Computed values

rev-vdW-DF2 gives the reaction SiHI* → SiI* + H* on Mo(321) a r(Si···H) of the scissile bond in the transition structure of 1.86 Å, a rigid-slab imaginary frequency at the first-order saddle point, given as a positive number of 247 1/cm, a net QTAIM charge on the adsorbate in the transition state of -0.59 e and a ZPE difference between transition state and initial state of -0.06 eV.
rev-vdW-DF2 gives the reaction cyclo[CH(SiH)CHCHCHCH]* → cyclo[CH(Si)CHCHCHCH]* + H* on Si-terminated C49-TiSi2(021) (axes a < c < b) a r(Si···H) of the scissile bond in the transition structure of 2.24 Å, a rigid-slab imaginary frequency at the first-order saddle point, given as a positive number of 658 1/cm, a net QTAIM charge on the adsorbate in the transition state of -0.38 e and a ZPE difference between transition state and initial state of -0.09 eV.